{"formula": "PbSnSTe", "sg": "P21/m, monoclinic", "case": "(010) surface plane, 4.3 Å film", "xc": "TASK", "ionization energy [eV]": 4.8}
{"formula": "Hf2S3Te", "case": "sheet", "xc": "r2SCAN+SOC", "remark": "doubtful", "ionization energy [eV]": 5.2}
{"formula": "Bi2Sb2SeSTe4", "case": "free-standing 2D crystal", "xc": "r2SCAN", "ionization energy [eV]": 5.4}
{"formula": "Ca3SnSe4", "sg": "P4/mmm, tetragonal", "case": "(110) surface plane, 8.8 Å film", "xc": "r2SCAN", "ionization energy [eV]": 4.0}
{"formula": "ferrous selenate", "sg": "Pmn21, orthorhombic", "case": "(100) surface plane, 11.9 Å film", "xc": "r2SCAN", "remark": "not the ground state", "ionization energy [eV]": 5.6}
{"formula": "Ba2MgAsSb", "sg": "Cmc21, orthorhombic", "case": "(100) surface plane, 9.5 Å film", "xc": "SG4", "ionization energy [eV]": 3.4}
{"formula": "LiAuP2", "sg": "C2/m, monoclinic", "case": "(010) surface plane, 4.8 Å film", "xc": "LDA", "ionization energy [eV]": 4.7}
{"formula": "CaMgCu2P2", "sg": "P-3m1, trigonal", "case": "(11-20) surface plane, 3.9 Å film", "xc": "r2SCAN", "ionization energy [eV]": 4.0}
{"formula": "CsLiTiF6", "sg": "P312, trigonal", "case": "(11-20) surface plane, 10.6 Å film", "xc": "PBEsol", "ionization energy [eV]": 6.8}
{"formula": "Mo2Se3Te", "sg": "Pm, monoclinic", "case": "free-standing 2D crystal, 1 layer", "xc": "HSEsol", "remark": "doubtful: this k-mesh is coarse for a metal", "ionization energy [eV]": 5.5}
{"formula": "SnSi8C", "sg": "R3m, rhombohedral", "case": "(11-20) surface plane, 3.8 Å film", "xc": "PBEsol", "ionization energy [eV]": 5.1}
{"formula": "aurous iodide", "sg": "C2/m, monoclinic", "case": "free-standing 2D crystal, 2 layers", "xc": "MS0", "ionization energy [eV]": 4.8}